r2SCAN predicts that a (001)-oriented surface of Mg4 Pt2 Y1 (space group P42/mnm, tetragonal) (11.1 Å thick layer) has a specific surface energy of 1.15 J m-2.
MACE-MPA-0+D3(BJ) (machine-learned potential) gives Ag2 Cd1 P2 S6 (space group C2/c, monoclinic) (remark: without LO-TO splitting) a highest Γ-point phonon frequency of 524 cm^-1.
SevenNet-0 (machine-learned potential) gives Al5 Cu1 Rh4 (space group P4/mmm, tetragonal) (remark: without LO-TO splitting) a highest Γ-point phonon frequency of 361 cm^-1.
r2SCAN gives Cu2 Ga2 S2 Se3 Zn1 (space group Cm, monoclinic) an enthalpy of formation of -0.67 eV atom⁻¹.
r2SCAN predicts that a (001)-oriented surface of As1 Pd2 Te1 (space group P21/c, monoclinic) (8.6 Å thick layer) has a workfunction of 4.83 eV.
LDA predicts that Pd substituting for Cu (site 4 of 4) in Ag3Cu2 (space group P4mm) (1 in 16) has an electronic DOS in a window of about ±0.4 eV centered on the Fermi energy of 0.280 states/eV per atom.
r2SCAN-L predicts that Ir1 Nb1 Ni1 Zn1 (space group I-4m2, tetragonal) (remark: doubtful: the average over energy may be far from the value at the Fermi level itself, and can even change the other way) has an electronic DOS in a window of about ±0.4 eV centered on the Fermi energy of 0.603 states/eV per atom.
HSE06 predicts that a neutral F vacancy in PbCo2F6 (space group P-31m) (27-atom cell) has a calculated largest eigenvalue gap in the neighborhood of the Fermi level of 1.818 eV, a calculated gap between the highest occupied and lowest unoccupied levels of 1.818 eV, a total spin moment ms of the cell of 17 μ_B and a largest on-site spin moment of 2.787 μ_B.